formula, system, method, remark, result
added Co atom in a-HfAl2O5, "total cell charge +1, mean over cells of the lowest-energy site", DFT (r2SCAN), a learned potential made the glass, net Bader charge of Co 0.85 e; total spin magnetic moment 2 Bohr magnetons
uncovered (0001) face of cobalt, "surface Co atom (bonded to 9 Co, and to F of the adsorbate; level with the adsorbate-free surface's top heavy atom; one of 6 alike) beside the adsorbed product of the step WF5* → WF4* + F* (earlier: WF6 dissociates at its bond to F), coverage 1.19 × 10¹⁴ cm⁻²", r²SCAN on r²SCAN+rVV10 geometries, the product may have lower forms, "atoms-in-molecules (AIM) charge on Co in the ground state 0.22 e; Q_Bader of Co (final state, incl. core-hole charge) 0.07 e; on-site spin magnetic moment μs of Co (ground state, no core hole) 1.95 Bohr magnetons; site-resolved Co spin moment after core-hole creation 0.60 Bohr magnetons; spread of the Co 2p3/2 initial-state shifts across like atoms (highest minus lowest) 0.11 eV"